Cu in Fm-3m, Ru on Cu's site at the top of the slip by 1/6[11-2] on (111) by RPBE on r2SCAN geometries (remark: not checked against measurements) => segregation energy at the site closest to the fault plane (negative = bound) 0.029 eV, segregation energy at the lowest-energy site near the fault (negative = bound) -0.006 eV
Ru in P63/mmc, Cr on Ru's site at the coherent twin boundary on (10-11) by r2SCAN meta-GGA (remark: not checked against measurements) => ΔE<sub>seg</sub> (smaller-volume site in the fault plane, negative = segregation favored) -0.216 eV
CSi in F-43m, indium on a silicon site at an antiphase domain boundary lying on (110), after shear displacement parallel to the boundary plane, starting from the ideal structure, defect charge q = -1 by r2SCAN meta-GGA (remark: not checked against measurements; the reference site may not be converged) => segregation energy at the site closest to the fault plane (negative = bound) 0.350 eV, segregation energy at the lowest-energy site near the fault (negative = bound) -0.245 eV
Ge in Fd-3m, bismuth at a substitutional germanium site at the extrinsic stacking fault on the (111) plane, q = 0, including its carrier, as in heavily doped material by PBEsol on rescaled r2SCAN geometries (VASP) (remark: not checked against measurements) => segregation energy at the site closest to the fault plane (negative = bound) -0.001 eV, segregation energy at the lowest-energy site near the fault (negative = bound) -0.067 eV
Rh in Fm-3m, Ta substituting for Rh at the unstable stacking fault for 1/6[11-2] slip on (111) by r2SCAN meta-GGA (remark: not checked against measurements) => segregation energy at the site closest to the fault plane (negative = bound) 0.008 eV, segregation energy at the lowest-energy site near the fault (negative = bound) -0.152 eV, change in fault energy per 1% of sites, estimated for a dilute random solid solution -6.6 mJ/m²
Ir in Fm-3m, Cd on Ir's site at the coherent twin boundary on (111) by r2SCAN meta-GGA (remark: not checked against measurements) => segregation energy at the site closest to the fault plane (negative = bound) -0.169 eV
CdTe in F-43m, aluminum replacing cadmium at the intrinsic stacking fault on the (111) plane, q = +1 by HSE06 on r2SCAN geometries (remark: not checked against measurements) => dopant segregation energy at the site closest to the fault plane, taken from the side of the polar fault with the lower dopant energy, negative values meaning segregation is favored 0.012 eV, minimum segregation energy over sites near the planar fault, for the side of the polar fault on which the defect has the lower energy, negative if bound to the fault -0.001 eV
F in place of one Co atom 0.1 Å below the Co/Si-terminated CoSi(100) surface, F relaxes off the site by RPBE on rescaled rev-vdW-DF2 geometries (remark: the same calculation in rev-vdW-DF2 missed its lab check on pure metals; metastable, as the impurity lies lower away from the site) => segregation energy E<sub>seg</sub> with respect to the same type of site at a depth of 4.3 Å (negative if this site is favoured) -3.93 eV